DFT results

[r2SCAN] cubic PdGa2 in Fm-3m, cubic: decomposition energy ΔE_d (compound minus competing phases) = 20 meV atom⁻¹, density of states at the Fermi level = 0.35 per eV per atom
[r2SCAN] trigonal MgTiW3N6 in P-31m, trigonal: decomposition energy ΔE_d (compound minus competing phases) = -29 meV atom⁻¹, density of states at the Fermi level = 0.13 per eV per atom
[r²SCAN+rVV10] triclinic UTaO5F in P-1, triclinic: decomposition energy ΔE_d (compound minus competing phases) = 30 meV atom⁻¹
[r2SCAN] orthorhombic La2PtGe in Amm2, orthorhombic: decomposition energy ΔE_d (compound minus competing phases) = 29 meV atom⁻¹, density of states at the Fermi level = 0.39 per eV per atom